ZnInGaO4 (indium gallium zinc oxide) (space group R3m), substitutional lead impurity at the indium site, ordered model, charge +1, no free-carrier scattering, 1e20 defects/cm³ by PBEsol (partly with r2SCAN force constants) + T-matrix and Boltzmann transport (remark: the same calculation in r2SCAN missed its lab check on dopants that give free carriers; the defect's scattering is probably a little low; the real, disordered material conducts heat much less well) => mean phonon-defect scattering rate from the force-constant change alone (0.5 THz) 0.0037 ns⁻¹, mean phonon-defect scattering rate from the force-constant change alone (1 THz) 0.050 ns⁻¹, mean phonon-defect scattering rate from the force-constant change alone (1.5 THz) 0.24 ns⁻¹, mean phonon-defect scattering rate from the force-constant change alone (2 THz) 0.68 ns⁻¹, mean phonon-defect scattering rate from the force-constant change alone (3 THz) 10 ns⁻¹, mean phonon-defect scattering rate from the force-constant change alone (4 THz) 21 ns⁻¹
alpha-gallium oxide (space group R-3c), copper interstitial, charge +1, no free-carrier scattering, 1e20 defects/cm³ by HSE06 (partly with r2SCAN force constants) + T-matrix and Boltzmann transport (remark: the same calculation in r2SCAN missed its lab check on dopants that give free carriers; the defect's scattering is probably a little low; rough, as an atom is too loosely held to be harmonic) => mean phonon-defect scattering rate from the force-constant change alone (1.5 THz) 3.6 ns⁻¹, mean phonon-defect scattering rate from the force-constant change alone (2 THz) 13 ns⁻¹, mean phonon-defect scattering rate from the force-constant change alone (3 THz) 170 ns⁻¹, mean phonon-defect scattering rate from the force-constant change alone (4 THz) 110 ns⁻¹, mean phonon-defect scattering rate from the force-constant change alone (6 THz) 110 ns⁻¹, mean phonon-defect scattering rate from the force-constant change alone (8 THz) 170 ns⁻¹